crystal	case	functional	remark	0 K thermochemical threshold energy [eV]
the gas-phase dissociative ionization e⁻ + IrO2F2 → IrOF2⁺ + O + 2 e⁻	-	CCSD(T)//ωB97X-D3(BJ)	not checked against measurements; some of this molecule's thresholds have a large triples correction	13.55
the gas-phase dissociative ionization e⁻ + GaMe(OMe)2 → Ga(OMe)2⁺ + CH3 + 2 e⁻	-	CCSD(T)//ωB97X-D3(BJ)	not checked against measurements	10.67
electron-impact cracking of RuOCl gas to RuO⁺ + Cl + 2e⁻	-	B2GP-PLYP-D3(BJ)//ωB97X-D3(BJ)	not checked against measurements; a ground state's spin is unsure	12.03
the gas-phase dissociative electron attachment e⁻ + ClNO2 → NO2⁻ + Cl	-	r²SCAN-D4//ωB97X-D3(BJ)	not checked against measurements	-0.34
the gas-phase dissociative electron attachment e⁻ + CH → C + H⁻	-	ωB97M-V//ωB97X-D3(BJ)	not checked against measurements	2.70
gas-phase dissociative ionization e⁻ + GaCl(NEt2) → GaCl + NEt2⁺ (rearranged) + 2 e⁻	-	r²SCAN-D4//ωB97X-D3(BJ)	not checked against measurements	6.09
gas-phase dissociative electron attachment e⁻ + dmp → (CH3)2NCH2CH2 + CH2⁻	parent molecule: 3-dimethylaminopropyl radical	B2GP-PLYP-D3(BJ)//ωB97X-D3(BJ)	not checked against measurements	3.58
gas-phase dissociative ionization e⁻ + Rh(MeCp)(CO)2 → Rh(CO)2⁺ + MeCp + 2 e⁻	-	ωB97M-V//ωB97X-D3(BJ)	not checked against measurements; a ground state's spin is unsure	11.35
gas-phase dissociative electron attachment e⁻ + Sn(nBu)Cl2 → Sn(nBu)Cl⁻ + Cl	-	r²SCAN-D4//ωB97X-D3(BJ)	not checked against measurements	1.43
gas-phase dissociative electron attachment e⁻ + WCp(CO)2 → W(CO)2 + Cp⁻	-	r²SCAN-D4//ωB97X-D3(BJ)	not checked against measurements; a ground state's spin is unsure	2.94
dissociative electron capture by gaseous TaCl4 to give TaCl3 + Cl⁻	-	ωB97M-V//ωB97X-D3(BJ)	not checked against measurements; a ground state's spin is unsure; spin-contaminated	0.68
the gas-phase dissociative electron attachment e⁻ + GeCl3(OPh) → GeCl2(OPh) + Cl⁻	-	r²SCAN-D4//ωB97X-D3(BJ)	not checked against measurements	0.17
gas-phase dissociative electron attachment e⁻ + ScCl2(NEtMe) → ScCl(NEtMe) + Cl⁻	-	PBE0-D3(BJ)//ωB97X-D3(BJ)	not checked against measurements	1.74
the gas-phase ion-pair formation e⁻ + MoO2F2 → MoOF2⁺ + O⁻ + e⁻	-	CCSD(T)//ωB97X-D3(BJ)	not checked against measurements; some of this molecule's thresholds have a large triples correction	14.57
the gas-phase dissociative electron attachment e⁻ + TaCl5 → TaCl4 + Cl⁻	-	B2GP-PLYP-D3(BJ)//ωB97X-D3(BJ)	not checked against measurements	0.22
dissociative ionization of gaseous SnH3I into SnH3 + I⁺ + 2 e⁻ by electron impact	-	ωB97M-V//ωB97X-D3(BJ)	not checked against measurements	13.01
gas-phase dissociative electron attachment e⁻ + AlF3(NCMe) → AlF2(NCMe) + F⁻	NCMe: acetonitrile	B2GP-PLYP-D3(BJ)//ωB97X-D3(BJ)	not checked against measurements	3.77
dissociative electron capture by gaseous MoCl5(NH2) to give MoCl4(NH2) + Cl⁻	-	B2GP-PLYP-D3(BJ)//ωB97X-D3(BJ)	not checked against measurements	-2.05
gas-phase dissociative electron attachment e⁻ + SeMe(NHMe) → SeMe⁻ + NHMe	-	PBE0-D3(BJ)//ωB97X-D3(BJ)	not checked against measurements	0.52
gas-phase ion-pair formation e⁻ + ZrCl4(SMe2) → ZrCl3(SMe2)⁺ + Cl⁻ + e⁻	-	ωB97M-V//ωB97X-D3(BJ)	not checked against measurements	7.29
polar dissociation of an isolated AsOF2 molecule to AsF2⁺ and O⁻ by electron impact	-	B2GP-PLYP-D3(BJ)//ωB97X-D3(BJ)	not checked against measurements	10.86
gas-phase dissociative electron attachment e⁻ + InMe2(CH2SiMe3) → InMe2⁻ + CH2SiMe3	-	B2GP-PLYP-D3(BJ)//ωB97X-D3(BJ)	not checked against measurements	1.55
gas-phase dissociative electron attachment e⁻ + Te(vinyl)2 → Te(vinyl) + C2H3⁻	-	PBE0-D3(BJ)//ωB97X-D3(BJ)	not checked against measurements	2.06
dissociative electron capture by gaseous AlHI2 to give AlHI + I⁻	-	ωB97M-V//ωB97X-D3(BJ)	not checked against measurements	0.53
the gas-phase ion-pair formation e⁻ + ReOF → ReF⁺ + O⁻ + e⁻	-	B2GP-PLYP-D3(BJ)//ωB97X-D3(BJ)	not checked against measurements	13.73
gas-phase dissociative electron attachment e⁻ + NHiPr → iPr⁻ + NH	parent molecule: isopropylaminyl radical	B2GP-PLYP-D3(BJ)//ωB97X-D3(BJ)	not checked against measurements	3.56
polar dissociation of an isolated AsFCl molecule to AsF⁺ and Cl⁻ by electron impact	-	CCSD(T)//ωB97X-D3(BJ)	not checked against measurements	9.01
the gas-phase dissociative ionization e⁻ + SnEtCl → SnCl + C2H5⁺ + 2 e⁻	-	PBE0-D3(BJ)//ωB97X-D3(BJ)	not checked against measurements	10.25
fragmentation of an isolated TiF4(CO) molecule into TiF4⁻ and CO upon electron attachment	-	B2GP-PLYP-D3(BJ)//ωB97X-D3(BJ)	not checked against measurements	-1.48
dissociative ionization of gaseous CoOBr2 into CoOBr + Br⁺ + 2 e⁻ by electron impact	-	CCSD(T)//ωB97X-D3(BJ)	not checked against measurements; some of this molecule's thresholds have a large triples correction	13.05
the gas-phase dissociative electron attachment e⁻ + SeCl4 → SeCl3⁻ + Cl	-	B2GP-PLYP-D3(BJ)//ωB97X-D3(BJ)	not checked against measurements	-2.13
gas-phase dissociative electron attachment e⁻ + GaH2(NEt2) → GaH2 + NEt2⁻	-	ωB97M-V//ωB97X-D3(BJ)	not checked against measurements	2.69